{"formula": "Y2CoRhB2N2", "sg": "P-4m2", "xc": "r2SCAN + SOC", "magnetic anisotropy constant [MJ/m³]": 0.015, "magnetic anisotropy energy [meV per magnetic atom]": 0.0087}
{"formula": "Na2CaOsCl8", "sg": "P2/m", "xc": "r2SCAN+rVV10", "field gradient Vzz (Os) [×10²¹ V/m²]": 31.7, "field gradient's asymmetry (Os)": 0.07, "quadrupole coupling size (Os) [MHz]": 658, "highest NQR line (Os) [MHz]": 329}
{"formula": "KAuTe", "sg": "P63/mmc", "case": "197Au Mössbauer spectrum", "xc": "r2SCAN+rVV10", "quadrupole splitting (Au) [mm/s]": 4.09, "field gradient Vzz (Au) [×10²¹ V/m²]": 38.6, "field gradient's asymmetry (Au)": 0.00}
{"formula": "CuVTe2", "sg": "P21/m", "xc": "r2SCAN + SOC", "orbital moments (spins along [1 0 0.17], V) [μB]": -0.012}
{"formula": "Ca6Co(CN2)2N3", "sg": "P21212", "case": "at 300 K", "xc": "r²SCAN", "four phonon percent of heat carrying phonons scattering": 6, "tunnelling percent of conductivity": 14}
{"formula": "akimotoite (MgSiO3)", "sg": "R-3", "case": "Si on Mg's site", "xc": "r2SCAN with HSE06 band edges", "emission width at 300 K (hole capture at charge +1) [eV]": 1.02}
{"formula": "Ca2AuIn3", "sg": "Pmm2", "case": "197Au Mössbauer spectrum", "xc": "r²SCAN", "quadrupole splitting (Au) [mm/s]": 4.11, "field gradient Vzz (Au) [×10²¹ V/m²]": 38.7, "field gradient's asymmetry (Au)": 0.09}
{"formula": "ordered Cs1.5K0.5AuAs", "sg": "Pm", "xc": "r2SCAN+rVV10", "quadrupole coupling size (Au) [MHz]": 709, "highest NQR line (Au) [MHz]": 355}
{"formula": "GaTe glass (atomic ratio Ga:Te = 18:82)", "xc": "r²SCAN", "static dielectric constant": 25.613}
{"formula": "Nb2WMn", "sg": "P4/mmm", "xc": "r²SCAN", "universal anisotropy index": 0.61}
{"formula": "WNi2Ir2", "sg": "C2/m", "xc": "r²SCAN", "Curie temperature [K]": 73, "mean field temperature [K]": 86, "Curie Weiss temperature [K]": 86, "magnon bandwidth [meV]": 193}
{"formula": "BiInTe2", "sg": "R3m", "xc": "r2SCAN + SOC", "remark": "The undoped crystal's own electrons and holes change the coefficient by 10 μV/K or more up to 10²⁰ per cm³ at 300 K, up to 10²⁰ at 600 K and up to 10²⁰ at 900 K, and the second set's often at heavier doping and lower temperature too. Those values hang on the overlap, and on giving electrons and holes the same relaxation time. r2SCAN can close a real gap. HSE06 gives these bands no gap", "undoped Seebeck coefficient (c, 900 K) [μV/K]": -6}